DFT results

Task: estimate the r2SCAN result for Co on Hf's site in monoclinic HfO2 (P21/c) (net spin 3 μB at charge +2 and 2 μB at charge +1, in a metastable form at charge +2) (remark: the same atoms are lower as another defect; the spin is unsure; one charge would lose its carrier to a band; such values missed their lab check).
Answer: ħΩ (charge +2, +2/+1 configuration coordinate) 23 meV, reorganisation energy λ for q = +1, starting at the q = +2 equilibrium geometry 0.63 eV, Huang–Rhys factor on the q = +1 potential energy surface, starting from the q = +2 structure 16, ħΩ (charge +1, +2/+1 configuration coordinate) 28 meV and FWHM at 0 K of the luminescence from electron capture by a centre of charge +2 0.41 eV